First-principles data

We ran DFT-PBEsol on dhcp Al (P63/mmc) (at 6 GPa) and found that its frequency of the lowest Γ-point optical mode (negative values denote imaginary frequencies) is 100.3 cm-1.
When CuGaP2Sr (I-4m2) is calculated with WC, the elastic constant C44 is 6.99 GPa.
When HfSi2V (R-3m) is calculated with DFT-PBE (remark: doubtful: it includes the strain energy of another functional's geometry), the enthalpy of formation is -0.35 eV atom⁻¹.
When B2NP (P3m1) is calculated with SCAN (remark: doubtful: it includes the strain energy of another functional's geometry), the enthalpy of formation is -0.35 eV atom⁻¹.
We ran HSE06@PBE on LiBiPb2O6 (R3) (-1.5% biaxial strain in the (0001) plane, other dimensions held) and found that its computed E_g^dir is 2.179 eV.
When Cd4Mg3Te8Zn (I-4m2) (at p = 1.5 GPa) is calculated with DFT-PBEsol, the (V − V_0)/V_0 is -3.379 %.
When LiAlPtSn (F-43m) is calculated with WC+SOC, the density of states N(E) averaged over approximately E_F ± 0.2 eV is 0.241 states/eV per atom and the mean Fermi speed is 6.744 10⁵ m/s.
When gallium(III) nitride (P-6m2) is calculated with MACE-MPA-0 (machine-learned potential), the enthalpy of formation is 0.28 eV atom⁻¹. Experimentally, GaN (P63mc) has a formation enthalpy of -37.7 kcal/mol (N2 equilibrium pressure).
When CNNb2 (Pmmm) (uniaxially strained by +0.75% along [010]) is calculated with MACE-MPA-0 (machine-learned potential), the strain energy E_s is 0.452 meV per atom and the σ (uniaxial, tension positive) is 1.691 GPa.
When CrI6K2O18 (P-1) is calculated with PBE+U, the cell length a is 7.608 Å, the b is 7.663 Å and the lattice constant c is 7.721 Å.
We ran r2SCAN+D3(BJ) on W2Sn2S5Te3 (P3m1) and found that its volume per atom is 22.8 Å³/atom.
We ran SevenNet-0+D3(BJ) (machine-learned potential) on Na2NbO6Ta (R3) ((0001)-plane biaxial strain: +1.5%) and found that its volume per atom is 12.3 Å³/atom.
We ran DFT-PBE on Y2GaIn2As (Amm2) and found that its density of states N(E) averaged over approximately E_F ± 0.2 eV is 0.364 states/eV per atom.
We ran DFT-PBE on Cr2Ga3Sr (Cmcm) and found that its highest spin magnetic moment among all atomic sites is 0.810 μ_B.
We ran vdW-DF-cx on a 2D sheet of S5SeSn4Te2 (in-plane ε_xx = ε_yy = +1%) and found that its work function φ is 5.31 eV.
When MnGa2Se4 (I-42m) is calculated with DFT-PBE, the magnetic moment is 0.00 μ_B/atom.